{"formula": "monoclinic HfO2", "sg": "P21/c", "case": "carbon replacing oxygen (C_O), charge +1, spin 1/2, on the O site with 3 Hf at a mean 2.08 Å, about C1 symmetry, nucleus: O with 3 Hf at 2.04 to 2.10 Å, 2.76 Å from the atom with the most spin", "xc": "DD-PBE0 on HSE06 geometries", "remark": "the sign means little, as η is near 1", "¹⁷O CQ [MHz]": -0.84}
{"formula": "α-quartz SiO2", "sg": "P3221", "case": "hydrogen interstitial (H_i), charge 0, spin 1/2, about C2 symmetry, nucleus: O with 2 Si at 1.61 to 1.62 Å, 2.42 Å from the atom with the most spin, mean of 2 alike", "xc": "r2SCAN on HSE06 geometries", "remark": "this charge is never the stable one", "¹⁷O CQ [MHz]": -5.23, "local spin population from Voronoi analysis [electrons]": 0.026}